DFT results

h-BN-like Al₀.₇₅Sc₀.₂₅N with 4.17% Lu substitution on the cation sublattice, layers constrained to be planar (fully relaxed, single Al₃₄Sc₁₂Lu₂N₄₈ SQS) was studied in HSE06 on r2SCAN+rVV10 geometries (remark: not checked against measurements), where its total energy relative to the wurtzite structure equals 117.5 meV per formula unit.
Within r2SCAN+rVV10, cubic (zinc blende) AlN with 6.25 cation% substitutional Be and compensating N vacancies (2.08% of N sites) (fully relaxed, single Al₄₅Be₃N₄₇ SQS) (remark: not checked against measurements) is found to have a total energy relative to the wurtzite structure of 27.6 meV per formula unit.
zinc blende AlN with Ca on 12.5% of the cation sites and Zr on 12.5% of the cation sites (stress-free, one quasi-random Al36Ca6Zr6N48 cell) was studied in r2SCAN+rVV10 (remark: not checked against measurements), where its total energy relative to the wurtzite structure equals 77.8 meV per formula unit.
AlN in the flat-layer P6_3/mmc-type hexagonal structure (planarity imposed), with Ca on 4.17% and Zr on 4.17% of cation sites (fully relaxed, single Al₄₄Ca₂Zr₂N₄₈ SQS) was studied in PBEsol (remark: not checked against measurements), where its total energy relative to the wurtzite structure equals 160.7 meV per formula unit.
rock salt GaN with Ca on 12.5% of the cation sites and Ti on 12.5% of the cation sites (stress-free, one quasi-random Ga36Ca6Ti6N48 cell) was studied in LDA (remark: the same calculation in r2SCAN+rVV10 missed its lab check), where its total energy relative to the wurtzite structure equals 473.4 meV per formula unit.
Within PBEsol, rock salt-type GaN:Ca,Hf (8.33% Ca, 8.33% Hf, relative to all cations) (fully relaxed, single Ga₄₀Ca₄Hf₄N₄₈ SQS) (remark: the same calculation in r2SCAN+rVV10 missed its lab check) is found to have a total energy relative to the wurtzite structure of 564.7 meV per formula unit.
rock salt-type AlN:Mg,Hf (12.5% Mg, 12.5% Hf, relative to all cations) (fully relaxed, single Al₃₆Mg₆Hf₆N₄₈ SQS) was studied in PBEsol (remark: the same calculation in r2SCAN+rVV10 missed its lab check), where its total energy relative to the wurtzite structure equals 77.6 meV per formula unit.
rock salt Al0.83Sc0.17N with Ga on 16.7% of the cation sites (stress-free, one quasi-random Al32Sc8Ga8N48 cell) was studied in PBEsol (remark: the same calculation in r2SCAN+rVV10 missed its lab check), where its total energy relative to the wurtzite structure equals 223.9 meV per formula unit.